When AgTaF9 (P1, no. 1) is calculated with r2SCAN+rVV10 (remark: the magnetic order is undecided), the total magnetic moment per atom is 0.09 μB/atom.